DFT results

Q: What does SevenNet-l3i5 (machine-learned potential) give for RhPt₃ in Pmmm, no. 47?
A: The energy of formation is -0.03 eV per atom.

Q: What does SCAN give for CaCu5-type SrPt₅?
A: The energy of formation is -0.67 eV per atom.

Task: estimate the LDA result for WMoRhRu in Pmmm, no. 47.
Answer: energy of formation -0.08 eV per atom

Q: What does PET-MAD-S 1.6 (machine-learned potential) give for Sn5Ge4Si in Imm2?
A: The energy of formation is 0.07 eV per atom.

Q: What does SOGGA give for Eu₂Au₄ZnGaIn₂ in C222, no. 21?
A: The energy of formation is -0.52 eV per atom.

Task: estimate the LDA result for FeRhSi₂ in P4/mmm, no. 123 (remark: doubtful: it includes the strain energy of another functional's geometry).
Answer: energy of formation -0.55 eV per atom

Task: estimate the SevenNet-0 (machine-learned potential) result for AgPt₇Ge₂ in Cm, no. 8 (remark: doubtful: it relaxed to a cell whose proportions differ from the given one's by over 8%).
Answer: energy of formation -0.21 eV per atom

Q: What does PBEsol give for CuZn2Ge in P63/mmc?
A: The energy of formation is 0.11 eV per atom.